rev-vdW-DF2 gives Ru(0001) with adsorbed Ru(CH3) a shortest adsorbate-surface Ru-Ru bond length of 2.39 angstrom, a d(Ru–C) in the adsorbate of 2.05 angstrom and a d(C–H) in the adsorbate of 1.10 angstrom.